Within r2SCAN, the La–H complex (La_Zr–H_i) in m-zirconia (charge state 0) (remark: such values missed their lab check, which had only other elements) is found to have a zirconium 3d initial-state core-level shift (CLS) in binding energy with respect to the pristine crystal, for the one atom with the lower value among 2 inequivalent types 2.6 Å from the center of the defect of -0.05 eV, an initial-state chemical shift of the zirconium 3d binding energy, referenced to the perfect lattice, for the atom with the higher value of 2 distinct kinds lying 2.6 Å from the centre of the defect of 0.19 eV and an initial-state chemical shift of the zirconium 3d binding energy for one atom 4.4 Å from the centre of the defect, referenced to the perfect lattice of 0.05 eV.

The C–La complex (CO–LaHf) in ordered Hf0.5Zr0.5O2 (Pc, No. 7) (polar orthorhombic phase, alternating Hf/Zr (001) layers, charge state -1, O site coordinated by 2 Hf (2.12–2.24 Å) and 2 Zr (2.15–2.26 Å)) was studied in r2SCAN (remark: such values missed their lab check, which had only other elements), where its initial-state chemical shift of the zirconium 3d binding energy for one atom 2.6 Å from the centre of the defect, referenced to the perfect lattice equals -1.00 eV, its initial-state chemical shift of the zirconium 3d binding energy for one atom 2.8 Å from the centre of the defect, referenced to the perfect lattice equals -0.40 eV and its initial-state chemical shift of the zirconium 3d binding energy for one atom 4.9 Å from the centre of the defect, referenced to the perfect lattice equals 0.39 eV.